DFT results

Compound & Space group & Case & Functional & Remark & Calculated band gap [eV] \\
\hline
Rb2VI3F & Immm & on the lattice of K2VI3F & HSEsol & - & 2.5 \\
TiTa$_2$C$_3$ & C2/m, #12 & - & optB88-vdW & - & 0.0 \\
SrLiBi & P6$_3$/mmc, #194 & - & B1WC & - & 1.2 \\
Pb$_2$SnGeAs$_4$ & I-4, #82 & - & DFT-LDA & doubtful: the gap is so narrow that the bands may be crossed or inverted & 0.0 \\
InSi2 & R-3m & - & r2SCAN+SOC & - & 0.0 \\
In$_2$GaAlSb$_3$As & P1, #1 & +1% biaxial strain parallel to (001) & PBEsol0 & - & 1.5 \\
VGeBi & I4mm, #107 & - & HSEsol & - & 0.0 \\
Co$_2$AgAl & P3m1, #156 & -1% axial strain in the [1-100] direction & HSE06 hybrid DFT & - & 0.0 \\
SnGeO$_4$ & Cmmm, #65 & +3% biaxial strain parallel to (001) & AM05 & doubtful: the gap is so narrow that the bands may be crossed or inverted & 0.1 \\
Si$_7$C & Pm, #6 & - & SCAN & - & 0.0 \\
KTlGeCl6 & F-43m & - & vdW-DF & - & 1.4 \\
NbPd$_6$Ga & P4/mmm, #123 & - & WC & - & 0.0 \\
Hf$_2$ZrS$_2$Se$_4$ & P3m1, #156 & - & DFT-LDA & - & 0.3 \\
Hg2Zn4SeTe5 & P3m1 & - & HSEsol & - & 0.4 \\
Zr$_3$Rh$_2$In$_3$ & P-62m, #189 & - & HSE06 hybrid DFT & - & 0.0 \\
YbRu$_2$Si$_2$ & I4/mmm, #139 & - & HSE06 hybrid DFT & - & 0.0 \\